First-principles data

| crystal | functional | result |
|---|---|---|
| S hopping along Si⁰-Si¹⁺-O at a Si(110)/SiO2 interface, model D (entry 57: Si-Si 2.41 Å, Si-O-Si 152°) at +3.0% strain | PET-MAD (a learned potential) | energy after the jump minus energy before 2.89 eV; Em 3.59 eV |
| Σ3(111) grain boundary in Mo, second form, with its roomy atom taken out and S for its tight atom | PET-MAD (a learned potential) | segregation energy per defect -1.04 eV; excess volume per unit grain boundary area 0.816 Å |
| Sb for Si in plane 1 (site 1, with 3 Ti, 2 Ge and 1 Si as neighbours) at a contact of amorphous Ti0.62(Si,Ge)0.38 on Si0.5Ge0.5, sample 3 | HSE06 (our DFT code, unrelaxed) | E_seg relative to the bulk -1.70 eV; ΔSBH for electrons -0.161 eV |
| B atom jumping along Si(0)–Si(III)–O in Si(110)/SiO2 interface model A (entry 1, d(Si–Si) = 2.33 Å, ∠Si–O–Si = 125°) at strain ε = -3.0% and charge q = +1 | HSE | formation energy referenced to the atom in crystalline Si and the host in the same charge state 2.24 eV; energy after the jump minus energy before -2.11 eV; Em 0.956 eV |
| substitutional P on Si site 1 (3 Ge and 1 Si neighbours) in plane 1 of the a-Ti0.50(Si,Ge)0.50/Si0.5Ge0.5 contact (wide sample 10) | a tunnelling model on r2SCAN (VASP, relaxed) | log₁₀[ρc/(Ω cm²)] -8.95 |
| oxygen on Rh(111) | r2SCAN (VASP) | ΔE_ads(O, θ = 1/4 ML) -1.95 eV; work function change at 1/4 ML 0.70 eV |
| O/Ru(1 ML)/Pt(111) (30 L O2 dosed at 400 K) | kinetic Monte Carlo on r2SCAN (VASP) | O_ads coverage 0.46 ML |
| oxygen on Zr(0001), after 1 L of O2 at 400 K | the mean of r2SCAN and BEEF-vdW | Ead of the most recently adsorbed O atoms -6.04 eV; integral adsorption energy per O atom -6.04 eV |